First-principles data

ordered Ba0.5Sr0.5F in R-3m by PET-MAD-S 1.6 (machine-learned potential) → energy of formation -3.13 eV per atom
CdLiP in R-3m by PET-OMAD-S+D3(BJ) (machine-learned potential) → energy of formation -0.42 eV per atom
ordered AsSbSe0.5S0.5Te2 in P2/m by rev-vdW-DF2 (remark: doubtful: it includes the strain energy of another functional's geometry) → energy of formation -0.13 eV per atom
PtCo3Sc2 in R-3m by DFT-PBEsol → energy of formation -0.58 eV per atom
SrCaPt2Ga in Imm2 by hybrid DFT (HSE06) → energy of formation -0.96 eV per atom
GeSi5C6 in P31m by PET-MAD-S 1.6 (machine-learned potential) → energy of formation -0.21 eV per atom
ordered Pb2ZnS1.5Se1.5 in C2/m by DFT-PBEsol → energy of formation -0.47 eV per atom
ZnRh2Mo in Pmmm by hybrid DFT (HSE06) → energy of formation -0.32 eV per atom
ZnBa2O2Cl2 in C2/m by SCAN+rVV10 → energy of formation -2.61 eV per atom
RuMo3CN3 in Pm by DFT-PBEsol → energy of formation -0.26 eV per atom
Al2CoLaZn in P4/mmm by DFT-PBEsol → energy of formation -0.39 eV per atom
InIr2Ge in P4/mmm by RPA@r2SCAN → energy of formation -0.15 eV per atom
WTa2B6 in R-3m by RPA@r2SCAN → energy of formation -0.46 eV per atom
AlGa2P2As in P-3m1 by SG4 → energy of formation -0.16 eV per atom
Al2ZnAgLa in Imm2 by hybrid DFT (HSE06) (remark: doubtful: it includes the strain energy of another functional's geometry) → energy of formation -0.42 eV per atom
PdAgC2 in P63/mmc by r2SCAN+rVV10 → energy of formation 1.70 eV per atom